{"formula": "SrCu₂Sb₂(100)", "sg": "P4/nmm", "case": "4.5 Å thin film", "xc": "r2SCAN meta-GGA", "surface energy [J/m²]": 0.59}
{"formula": "MoP(11-20)", "sg": "P-6m2", "case": "6.4 Å thin film", "xc": "PET-MAD-S 1.6 (machine-learned potential)", "surface energy [J/m²]": 2.50}
{"formula": "Sc₂Pt(001)", "sg": "Pnma", "case": "12.4 Å thin film", "xc": "DFT (PBE)", "surface energy [J/m²]": 1.25}
{"formula": "ZrTaCN", "sg": "P3m1", "case": "(11-20) surface, 9.4 Å film", "xc": "rev-vdW-DF2", "remark": "doubtful: it includes the strain energy of another functional's geometry", "surface energy [J/m²]": 3.26}